Simulation summary

r²SCAN predicts that Cd substituting for Co in Ba2CoReO6 [Fm-3m] (1 in 4) (remark: not the ground state) has a lattice constant a of 8.147 Å, a mean distance from the doped site to its 6 nearest neighbours of 2.193 Å and a change in volume per atom of 2.823 %.
GGA-PBEsol gives NbNi2 [Cmcm] a lattice constant a of 7.779 Å, a lattice constant b of 4.466 Å, a lattice constant c of 4.418 Å, a density of 9.102 g/cm³, a mean distance to the nearest neighbour of 2.523 Å and a shortest distance between two atoms of 2.523 Å.
GGA-PBEsol predicts that the Y_Ta defect in L12 TaRh3 (1 out of 8) has a lattice constant a of 3.862 Å, a mean distance from the doped site to its 12 nearest neighbours of 2.802 Å and a change in volume per atom of 1.288 %.
r²SCAN predicts that In3NP2 [I-4m2] has a lattice constant a of 3.975 Å and a lattice constant c of 16.65 Å.
rVV10 predicts that the Te_Se defect in FeRhSe2 [P-4m2] (25% Te-doped) has a lattice constant a of 3.897 Å, a lattice constant c of 5.552 Å, a mean distance from the doped site to its 4 nearest neighbours of 2.581 Å and a change in volume per atom of 5.030 %.
r²SCAN gives the S_O defect in Sc6Al2O [Fm-3m] (1 out of 4) a lattice constant a of 8.919 Å, a mean distance from the doped site to its 6 nearest neighbours of 2.389 Å and a change in volume per atom of 3.114 %.
r²SCAN gives SnSi4C [Imm2] a lattice constant a of 3.667 Å, a lattice constant b of 3.778 Å, a lattice constant c of 16.04 Å, a density of 3.633 g/cm³, a mean distance to the nearest neighbour of 2.220 Å and a shortest distance between two atoms of 2.060 Å.
r²SCAN gives Se substituting for As (site 2 of 2) in Ga7PAs2Sb4 [Cm] (1 in 6) a lattice constant a of 7.272 Å, a lattice constant b of 4.210 Å, a lattice constant c of 23.97 Å, a mean distance from the doped site to its 4 nearest neighbours of 2.624 Å and a change in volume per atom of 0.944 %.